Calculated properties

the product complex of the gas-phase protolysis Ti(N(CH3)2)3Cp + HCl → Ti(N(CH3)2)2CpCl + HN(CH3)2, singlet
functional: r²SCAN-D4//ωB97X-D3(BJ)
remark: not checked against measurements
enthalpy change from the free reactants at 298 K: -92.4 kJ/mol

the product complex of the gas-phase ligand exchange NbBr5 + AlI3 → NbBr4I + AlBrI2, singlet
functional: ωB97M-V//ωB97X-D3(BJ)
remark: not checked against measurements
enthalpy change from the free reactants at 298 K: -89.1 kJ/mol

the product complex of the gas-phase ligand exchange AlF3 + SiH2I2 → AlF2I + SiH2FI, singlet
functional: r²SCAN-D4//ωB97X-D3(BJ)
remark: not checked against measurements
enthalpy change from the free reactants at 298 K: -84.7 kJ/mol

product complex of the gas-phase reaction Ru(C2H5)Cp(CO)2 + Si(O)(OSiH3)3 → Ru(C2H4)Cp(CO)2 + Si(OH)(OSiH3)3, doublet; second reactant: a molecular model of a non-bridging oxygen, which is an Si-O radical; surface modeled: silica
functional: r²SCAN-D4//ωB97X-D3(BJ)
remark: not checked against measurements
enthalpy change from the free reactants at 298 K: -159.1 kJ/mol